Computed values

formula	space group	theory	result
Hg4PTe2Br	Pmm2, #25	PET-MAD-S 1.6 (machine-learned potential)	V/N 33.3 Å³/atom
Ta2CSi	R-3m, #166	PET-MAD-S 1.6 (machine-learned potential)	formation enthalpy -0.51 eV atom⁻¹